{"compound": "BN", "space_group": "F-43m", "system": "Sb on B's site, neutral", "method": "r²SCAN", "nearest-neighbor Sb–N distance (3 N atoms) [angstrom]": 1.93, "k_stretch(Sb–N) for the 3 nearest N atoms [eV/Å²]": 24.5, "separation between antimony and its 4th closest neighboring nitrogen atom [angstrom]": 2.00, "k_stretch(Sb–N) for the 4th nearest N [eV/Å²]": 17.1}
{"compound": "gas-phase reaction SnI → Sn + I", "method": "PBE0-D3(BJ)", "remark": "spin-orbit coupling is treated only roughly", "bond dissociation enthalpy at 298 K [kJ mol⁻¹]": 258.0, "reaction entropy at 298 K and 1 bar [J/(mol K)]": 77}
{"compound": "amorphous SiO2 with a surface OH density of 4.1 nm⁻²", "system": "F atom (in FN; bonded to N; accepting an H bond from O) of reacted NF3 (split into FNO (with O from the slab, with no bond to the surface) and 2 × F (on Si)), coverage = 0.69/nm2", "method": "r²SCAN ΔSCF on r²SCAN+rVV10 geometries", "remark": "not checked against measurements; one small patch, and a learned potential made the glass; the surface is metastable, as it has a lower form; other products may be lower", "initial-state term of ΔE_B(F 1s) relative to F attached to N in NF3 gas [eV]": -2.24}
{"compound": "β-ZrF4(100)", "system": "reaction Zr(Me2amd)2* + 2 F* → Zr vacancy + ZrF2(Me2amd)2(g) (Me2amd = N,N'-dimethylacetamidinate) at a top Zr atom (originally bonded to 6 F), 1.54 nm² cell", "method": "RPBE//r²SCAN+rVV10", "remark": "not checked against measurements; a state may be metastable", "energy change on desorption of the etch product [eV]": -0.83}